DFT results

When a complex of Y-site Al and Y-site Ca in cubic Y2O3 (charge 0, spin 1/2, on the Y site with 6 O at a mean 2.28 Å and the Y site with 6 O at a mean 2.28 Å, about C1 symmetry, nucleus: Ca with 6 O at 2.33 to 2.55 Å, part of the defect, 2.37 Å from the atom with the most spin) is calculated with PBEsol on HSE06 geometries (remark: a lower, rearranged state exists), the eQV_zz/h for ⁴³Ca is -4.09 MHz and the spin-up minus spin-down electron count in the atom's Voronoi cell is -0.004 electrons.
When a complex of Hf-site Ca and Hf-site Nb in monoclinic HfO2 (space group P21/c, no. 14) (charge 0, spin 1/2, about C1 symmetry, nucleus: Ca with 7 O at 2.21 to 2.40 Å, part of the defect, 2.27 Å from the atom with the most spin) is calculated with DD-PBE0 on HSE06 geometries (remark: this charge is never the stable one), the eQV_zz/h for ⁴³Ca is -1.74 MHz and the spin-up minus spin-down electron count in the atom's Voronoi cell is 0.000 electrons.
We ran PBEsol on HSE06 geometries on a complex of Ga-site Ca and Ga-site Ge in β-Ga2O3 (charge +1, spin 1/2, on the Ga site with 4 O at a mean 1.84 Å and the Ga site with 6 O at a mean 2.00 Å, about C1 symmetry, nucleus: Ca with 6 O at 2.18 to 2.31 Å, part of the defect, 2.31 Å from the atom with the most spin) and found that its eQV_zz/h for ⁴³Ca is -2.87 MHz and its spin-up minus spin-down electron count in the atom's Voronoi cell is -0.002 electrons.